amorphous In-Ga oxide (In:Ga = 1:2), O atom (of a hydroxyl; neighbours Ga at 1.92 Å (which has 5 O), Ga at 2.04 Å (5 O); H at 0.973 Å; 0.97 Å from the defect) at interstitial H (charge +1; as a hydroxyl; nearest metals Ga at 2.4 Å, Ga at 2.4 Å, Ga at 2.7 Å, Ga at 2.8 Å and Ga at 3.0 Å) by DFT-r2SCAN (remark: not checked against measurements; a learned potential made the glass; includes a lasting rearrangement of the glass; without the cell's charged background, about 0.2 eV higher per unit of positive charge; with the core hole its sign may differ) => initial-state O 1s binding-energy shift (relative to its element's mean in the defect-free film) 0.18 eV, initial-state O 1s binding-energy shift (relative to the same atom without the defect) 0.80 eV
CuAu-ordered GaAlAs₂ (P4̄m2), substitutional Sc impurity at the Ga site (ScGa), ordered phase of the alloy by DFT-HSE06 => only stable charge 0.00 e
3C-SiC (F-43m), Ta on Si's site, charge +1 by DFT-r2SCAN => distance from Ta to C (the 4 nearest C) 2.02 Å, stretching force constant between Ta and C (the 4 nearest C) 17.5 eV/Å²
ZrO₂ in the tetragonal P42/nmc structure with Ni replacing 9.38% of the cations, charge-balanced by vacancies on 4.69% of the O sites, zero pressure, one Zr₂₉Ni₃O₆₁ SQS by DFT-HSE06 (remark: not checked against measurements; the tetragonal cell is distorted, and is tetragonal only on average) => theoretical band gap (counting any defect levels) 4.38 eV
W adatom on monolayer 1H-MoS₂ (free-standing, one S vacancy in the upper face) under 2% biaxial tension, as adsorbed, incident from above, supercell with 80 atoms in the sheet by r2SCAN+rVV10 => highest filled level relative to the vacuum (on the atom's side) -5.40 eV, lowest empty level relative to the vacuum (on the atom's side) -4.81 eV
gaseous InF2(CH3) by ωB97M-V//r2SCAN+rVV10 (remark: only r2SCAN+rVV10 has a lab check's verdict) => dimerisation energy (per dimer, negative if bound) -2.13 eV
Si(111) surface with each outermost Si atom capped by one H atom, O atom (in H2O4Ru; bonded to H and Ru, and to Si of the surface; one of 2 alike) of reacted RuO4 (split into Ru (on Si), 2 × OH (with H from the slab, on Si) and 2 × O (on Si)), adsorption density 0.87 nm⁻² by r2SCAN on r2SCAN+rVV10 geometries (remark: other products may be lower) => Bader charge of O (ground state) -1.40 e, Bader charge of O (with the core hole, counting its charge) -0.86 e, adsorbate's gain of Bader electrons with the core hole (which overstates the charge transfer) 0.30
bare (0001) face of ruthenium, reaction [I]* + Hf(NMe2)4 → NMe2* + [I]Hf(NMe2)3* (Hf(NMe2)4 = tetrakis(dimethylamido)hafnium) at a full inhibitor layer of iodoethane (bound by EtI → C2H4* + I* + ½ H2; 2.5 per nm²), less one molecule per cell,, A = 1.57 nm² per cell by r2SCAN+rVV10 => reacting Hf-I distance at the transition state 3.46 Å, reacting Hf-N distance at the transition state 3.29 Å, reacting N-Ru distance at the transition state 2.06 Å
single Pt atom on suspended single-layer GaSe with one V_Se in the top face, at the site where it settles coming from above by r2SCAN+rVV10 (remark: this method missed its lab check) => height above the sheet's mid-plane 2.43 Å
WF₆ on clean Cu₂O(111), molecularly adsorbed at 0.81 per nm² by r2SCAN+rVV10 => deformation energy of the surface 1.24 eV, deformation energy of the adsorbate 3.46 eV, interaction energy of the deformed adsorbate and surface -6.10 eV, nonlocal dispersion term of the adsorption energy -0.43 eV
CH3C(C)CH2 adsorbed on Al-terminated γ-TiAl(110) by rev-vdW-DF2 (remark: this method missed its lab check) => formation energy (against CH4(g) and H2(g)) 3.54 eV
pair of neutral Pt atoms in vacuum, state: lowest found, energy reference: free atoms by scalar-relativistic LDA (remark: not checked against measurements; lacks spin-orbit coupling, which matters here) => interaction energy (1.2 Å apart) 123.7 eV, interaction energy (1.3 Å apart) 77.05 eV, interaction energy (1.4 Å apart) 46.21 eV, interaction energy (1.5 Å apart) 26.70 eV, interaction energy (1.6 Å apart) 14.31 eV, interaction energy (1.8 Å apart) 1.533 eV
reaction of adsorbed cyclo[C(CHCH₂)CHCH(O)CHCHCH] with adsorbed O to adsorbed cyclo[C(CCH₂)CHCH(O)CHCHCH] and OH on Mo(111) by r2SCAN+rVV10//rev-vdW-DF2 (remark: the same calculation in rev-vdW-DF2 missed its lab check) => activation barrier from the separately adsorbed reactants 1.11 eV
amorphous TiO₂ film surface with an areal OH density of 4.1/nm², reaction O-H* + HfCl4 → O-HfCl3* + HCl at a full inhibitor layer of trimethoxy(propyl)silane (bound by Si(nPr)(OMe)3 + H* → SiC5H13O2* + CH4O; 2.0 per nm²), A = 1.46 nm² per cell by rev-vdW-DF2//r2SCAN+rVV10 (remark: not checked against measurements; one patch of a glass that a learned potential made) => reaction energy (from the separated reactants to the separated products) -0.84 eV
dehydrated a-SiO₂ surface carrying free OH groups (1.4 per nm²) alongside strained, exposed Si atoms, C atom (in CO2; bonded to 2 O, and to O of the surface) of reacted CO2 (inserted into a surface Si-O bond), adsorption density 0.69 nm⁻² by HSE06 ΔSCF on r2SCAN+rVV10 geometries (remark: its lab check passed, but had no case like this; one small patch, and a learned potential made the glass; the surface is metastable, as it has a lower form; other products may be lower; less sure, as electrons probably drifted into a level that the hole pulls down) => core-level C 1s binding energy (from the vacuum level of the adsorbate-free surface, calibrated to one measured line) 296.67 eV
gaseous Si(OH)(OEt)2⁻, singlet, anion of: diethoxo(hydroxo)silicon by ωB97X-D3(BJ) => shortest Si-O distance (center to ligand) 1.730 Å, longest Si-O distance (center to ligand) 1.765 Å, smallest O-Si-O angle 93 degrees, largest O-Si-O angle 101 degrees
gaseous CrOBr2, name: dibromooxochromium by CCSD(T)//ωB97X-D3(BJ) (remark: not checked against measurements; spin-contaminated) => vertical ionization energy 10.23 eV, adiabatic ionization energy 10.11 eV, vertical electron affinity 2.40 eV, adiabatic electron affinity 2.89 eV
adsorbate-free Si₀.₅Ge₀.₅(001)-(2×1) with its in-plane lattice constrained to that of Si (−2.0%), reaction B (adatom) + Si (top layer) → B (top layer) + Si (adatom) (an adatom's exchange into the top layer), A = 2.36 nm² per surface cell by RPBE//r2SCAN+rVV10 (remark: not checked against measurements; one random arrangement of the alloy) => reaction energy -0.50 eV, reaction energy (to the product, at the best site found) -0.67 eV
Al₂Ti (Cmmm), Al content 0.2 at.% above stoichiometry, b axis longer than a by RPBE + dilute-defect thermodynamics (remark: the same calculation in r2SCAN missed its lab check on diffusion in compounds; a lower path may exist) => effective activation energy at 300 °C of diffusion by the divacancy, formation plus migration (along a) 3.73 eV, effective activation energy at 300 °C of diffusion by the Ti interstitial, formation plus migration (along a) 5.73 eV
gas-phase reaction Sb(OMe)3 → SbH(OMe)2 + HCHO by transition-state theory on ωB97M-V//PBE0-D3(BJ) (remark: not checked against measurements) => log10 of the high-pressure rate constant in s⁻¹ (200 °C) -9.2, log10 of the high-pressure rate constant in s⁻¹ (300 °C) -5.3, log10 of the high-pressure rate constant in s⁻¹ (400 °C) -2.6
La₂Ir₃Ge₅ (Ibam), r²SCAN geometry, c < a < b setting by LAK + Boltzmann transport with a constant relaxation time (remark: the same calculation in r2SCAN missed its lab check on Hall coefficients for a constant mean free path) => ordinary weak-field Hall coefficient at 295 K (negative if electron-like) (field along a) 4.38 ×10⁻¹⁰ m³/C, ordinary weak-field Hall coefficient at 295 K (negative if electron-like) (field along b) -1.77 ×10⁻¹⁰ m³/C, ordinary weak-field Hall coefficient at 295 K (negative if electron-like) (field along c) 16.4 ×10⁻¹⁰ m³/C, ordinary weak-field Hall coefficient at 295 K (negative if electron-like) (averaged over directions) 6.35 ×10⁻¹⁰ m³/C
gaseous InBr3, name: indium tribromide by binary-encounter-Bethe (BEB) theory on Hartree-Fock orbitals with an ωB97M-V threshold (remark: not checked against measurements) => total electron-impact ionization cross section at 12 eV 0.544 Å², total electron-impact ionization cross section at 15 eV 3.13 Å², total electron-impact ionization cross section at 20 eV 7.14 Å², total electron-impact ionization cross section at 30 eV 11.6 Å², total electron-impact ionization cross section at 50 eV 14.8 Å², total electron-impact ionization cross section at 70 eV 15.2 Å²
gas-phase reaction Ti(OMe)4 + H2O → Ti(OH)(OMe)3 + MeOH by r2SCAN-D4//PBE0-D3(BJ) (remark: not checked against measurements) => reaction enthalpy at 298 K 11.6 kJ/mol
MgO (Fm-3m), N on O's site by DFT-HSE06 (remark: not checked against measurements) => zero phonon line (electron capture at charge 0) 4.10 eV, relaxation energy (electron capture at charge 0) 1.29 eV, mean phonon energy (electron capture at charge 0) 71 meV, lower bound on the Huang Rhys factor (electron capture at charge 0) 18.2, classical barrier to nonradiative capture (electron capture at charge 0) 1.53 eV, emission peak if radiative (electron capture at charge 0) 2.81 eV
reduced-density amorphous InGaZnO₄ (ρ = 5.24 g cm⁻³), Ga atom (neighbours O at 1.85, 1.92, 1.99 and 2.00 Å; H at 1.65 Å; nearest metal In at 3.08 Å; 1.65 Å from the defect) at interstitial H (charge -1; as H on metal; nearest metals Ga at 1.6 Å, In at 2.0 Å, Ga at 2.9 Å, Ga at 3.1 Å and Ga at 3.1 Å) by DFT-r2SCAN (remark: not checked against measurements; a learned potential made the glass; usually not the lowest form at this charge; without the cell's charged background, about 0.2 eV higher per unit of positive charge; with the core hole its sign may differ) => initial-state Ga 1s binding-energy shift (relative to its element's mean in the defect-free film) 0.07 eV, initial-state Ga 1s binding-energy shift (relative to the same atom without the defect) -0.23 eV
HfO₂ (Pca2₁), complex formed by a substitutional N impurity at the O site and a substitutional Al impurity at the Hf site (NO–AlHf), lowest-energy configuration for each charge state by DD-r2SCAN (remark: not checked against measurements) => relaxation volume (charge +1, Fermi level at the valence band top) 1.2 Å³, relaxation volume (charge +1, Fermi level at the conduction band bottom) 3.1 Å³
the reaction Ta(NH)* → Ta* + NH* on N-terminated ε-TaN(10-11) by rev-vdW-DF2 (remark: this method missed its lab check; the saddle has no imaginary mode on a rigid slab; the barrier may be far too high, as the path may not begin at the reactant's lowest pose) => activation barrier from the adsorbed reactant 1.07 eV
baddeleyite (ZrO₂), substitutional As impurity at the Zr site (AsZr), charge -2, spin 1/2, about C1 symmetry, nucleus: As with 2 O at 1.84 to 1.85 Å, part of the defect and with the most spin by r2SCAN on HSE06 geometries (remark: this charge is never the stable one) => quadrupole coupling eQVzz/h of ⁷⁵As -239 MHz, net spin on the atom (in its Voronoi cell) 0.579 electrons
substitutional tin (Sn_Ga) with additional hydrogen near the a-Al₂O₃/a-InGa₃Zn₂O₈ heterointerface, 6.3 Å into the a-InGa₃Zn₂O₈ from interface 1 by DFT-r2SCAN (remark: one site in one model; a metastable level in HSE06; the glass itself may hold the carrier; the same calculation in HSE06 missed its lab check) => transition level above valence band of amorphous InGa3Zn2O8 (+1/0) 1.37 eV
intermediate in the aqueous cleavage of the Si-O bond of Si(OH)2-O in the ring Si(OH)2O(SiH2O)2 (a cluster model of strained SiO2) by OH⁻, 3 further explicit waters, etchant at 1 mol/L, associative path; at this point: adduct by ωB97M-V/SMD//B3LYP-D4 => Si-O Wiberg bond order (bond to the leaving group) 0.63, intrinsic atomic orbital charge on the central Si 1.85 e, intrinsic atomic orbital charge on the leaving O -1.02 e
layered hexagonal (held flat) AlN with Sc on 16.7% of the cation sites, clamped to the wurtzite phase's (0001) plane at -2% biaxial strain, one quasi-random Al40Sc8N48 cell by DFT-r2SCAN (remark: not checked against measurements) => energy relative to the wurtzite film 497.4 meV per formula unit
LiTaO₃ (R3c), LiNbO₃ prototype, fully relaxed shear in the (0001)[21̄1̄0] slip system by DFT-r2SCAN (remark: not checked against measurements) => engineering shear strain at the peak stress 14 %